First-principles data

Calculations on Cl at the (11$\bar{2}$3)[1$\bar{1}$00] symmetric tilt grain boundary in hcp Ru (substitutional solute on the Ru site, 1.21 atoms nm⁻²) with r2SCAN yield a shortest Cl-Ru distance of 2.29 Å, a Bader charge of the Cl solute of -0.52 e and an expansion normal to the boundary, relative to the clean one of 0.03 Å.
With r2SCAN, we obtain for the Cl$_\text{i}$ defect in ruthenium dioxide (RuO$_2$) [P4$_2$/mnm] (most stable configuration, Cl on the site of a displaced O atom, 3 Ru and 8 O neighboring Cl, host O left off lattice positions) (remark: run without spin, though r2SCAN would give the crystal moments) a shortest Cl-Ru distance of 2.20 Å, a shortest Cl-O distance of 2.71 Å and a distance of Cl from the nearest ideal O site (a vacated one) of 0.00 Å.